Calculated properties

K2IrCl5·H2O in Pnma, Mössbauer hyperfine parameters of 193Ir by r²SCAN -> chemical isomer shift of Ir relative to iridium metal -2.07 mm/s
In3PdIr2Mg3 in P-62m, Mössbauer hyperfine parameters of 193Ir by r²SCAN -> chemical isomer shift of Ir relative to iridium metal -0.27 mm/s
PtIrMg4Ge2 in P-6m2, Mössbauer hyperfine parameters of 193Ir by r²SCAN -> chemical isomer shift of Ir relative to iridium metal 0.25 mm/s
Pt2IrSc5 in Pbam, Mössbauer hyperfine parameters of 193Ir by r²SCAN -> chemical isomer shift of Ir relative to iridium metal 2.85 mm/s